Computed values

Y2ZnIn (P4/mmm) by DFT-PBEsol → C13 55.40 GPa, C33 90.98 GPa, C44 56.18 GPa, Poisson's ratio (Voigt–Reuss–Hill average) 0.270, longitudinal acoustic velocity (polycrystalline average) 4.278 km/s, transverse acoustic velocity v_T in polycrystalline form 2.402 km/s
ScTiP₂ (P4/mmm, tetragonal) by DFT-PBEsol → C13 37.46 GPa, C33 297.7 GPa, C44 53.67 GPa, Drude plasma energy ħω_p averaged over directions 4.661 eV, Drude plasma frequency for light polarized in the basal plane 4.439 eV, c-axis Drude plasma frequency 5.075 eV
Cs₂AuF (R3̄m, rhombohedral) by DFT-PBEsol → C13 13.81 GPa, C33 29.09 GPa, C44 11.35 GPa, Poisson's ratio (Voigt–Reuss–Hill average) 0.329, longitudinal acoustic velocity (polycrystalline average) 2.039 km/s, transverse acoustic velocity v_T in polycrystalline form 1.029 km/s
CeOHI (R3̄m, rhombohedral) by rVV10 → C13 16.47 GPa, C33 51.90 GPa, C44 9.05 GPa, Poisson's ratio (Voigt–Reuss–Hill average) 0.277
KCaBiI6 (P312) by DFT-PBEsol → C13 6.98 GPa, C33 9.99 GPa, C44 3.80 GPa, Poisson's ratio (Voigt–Reuss–Hill average) 0.343, longitudinal acoustic velocity (polycrystalline average) 1.868 km/s, transverse acoustic velocity v_T in polycrystalline form 0.914 km/s
HfVAl₂ (P4/mmm, tetragonal) by DFT-PBEsol → C13 98.57 GPa, C33 182.9 GPa, C44 120.1 GPa, Drude plasma energy ħω_p averaged over directions 4.588 eV, Drude plasma frequency for light polarized in the basal plane 4.480 eV, c-axis Drude plasma frequency 4.797 eV
Be₃Zn₅S₅Se₃ (P3m1, trigonal) by DFT-PBEsol → C13 45.32 GPa, C33 161.4 GPa, C44 31.53 GPa, Poisson's ratio (Voigt–Reuss–Hill average) 0.295, longitudinal acoustic velocity (polycrystalline average) 5.456 km/s, transverse acoustic velocity v_T in polycrystalline form 2.940 km/s
BeAg₂TiSe₄ (I4̄2m, tetragonal) by DFT-PBEsol → C13 56.38 GPa, C33 77.92 GPa, C44 9.83 GPa, Poisson's ratio (Voigt–Reuss–Hill average) 0.418, longitudinal acoustic velocity (polycrystalline average) 3.845 km/s, transverse acoustic velocity v_T in polycrystalline form 1.446 km/s